Within LDA, Sn_Ti (14-fold site) in omega-phase titanium (1/36 substitution) (remark: doubtful: it includes the strain energy of another functional's geometry) is found to have a substitutional energy of -1.12 eV.
Within HSE12s, the (010) facet of Bi₃AsSe₃ (#11) (10.5 Å thin film) is found to have a calculated direct band gap of 0.492 eV.
Within LDA, the (001) facet of VGe₂O₆ (#15) (5.2 Å thin film) is found to have a magnetization M of 0.00 Bohr magnetons per atom.
The (101̄0) facet of ZrCu₂Ga (#194) (7.2 Å thin film) was studied in SG4, where its electron work function equals 3.79 eV.
Neutral Sn_Si (next to 1 Ge, 2 Si and 1 Sn) in ordered Si₀.₅Ge₀.₄Sn₀.₁ (#5) (40-atom supercell, referenced to the pure elements) was studied in GGA-PBEsol, where its ΔEf equals 0.33 eV.
The (110) surface of Zr2CoGa (P21/m) (9.1 Å film) was studied in r²SCAN, where its average nearest-neighbor distance ⟨dNN⟩ equals 2.525 angstrom, its z_max − z_min of the slab's atomic positions equals 8.979 angstrom and its minimum distance between any two atoms equals 2.398 angstrom.
Within GGA-PBEsol, the (100) surface of CaNi2P4 (Fddd) (5.1 Å film) is found to have a N(E) within ~0.2 eV of EF of 0.539 states/eV per atom.
Within HSE, a neutral Zn vacancy in MgTi2Pd4Zn (R-3m) (32-atom cell, from the pure elements) (remark: doubtful: it includes the strain energy of another functional's geometry) is found to have a ΔEf of 2.12 eV.
Y₅GaGe₃ (#8) was studied in MACE-MPA-0 (machine-learned potential), where its mean atomic volume equals 24.2 A^3/atom.
Within r2SCAN+D3(BJ), a 2D form of NbSnSe₄ (#12) (2-layer) is found to have a vertical distance between the top and bottom atoms of 9.203 angstrom and a mean layer spacing of 6.055 angstrom.
Within r²SCAN, the (100) facet of HfZrSn (#129) (10.2 Å thin film) is found to have a surface energy σ of 1.85 J m⁻².
P substituting for Te (site 2 of 4) in WMo2Se2Te4 (P3m1) (1 in 28) was studied in r²SCAN, where its net magnetic moment of the simulation cell (spin only) equals 1 Bohr magnetons and its highest spin magnetic moment among all atomic sites equals 0.234 Bohr magnetons.
Mo_Ti (14-fold site) in Ti₃SiC (#63) (1/18 substitution) was studied in GGA-PBEsol, where its N(E) within ~0.4 eV of EF equals 0.578 states/eV per atom.
Within HSE, a neutral Ni vacancy in Ni2Se3 (R-3c) (30-atom cell, Ni-rich) (remark: doubtful: it includes the strain energy of another functional's geometry) is found to have a ΔEf of 1.44 eV.
The (101) surface of Pd5Ni (P4/mmm) (7.9 Å film) was studied in MEAM (force field), where its surface energy σ equals 1.67 J m⁻².
Within rVV10, As substituting for P (site 2 of 2) in P2WO8 (C2/m) (1 in 8) is found to have a substitutional energy of 3.99 eV.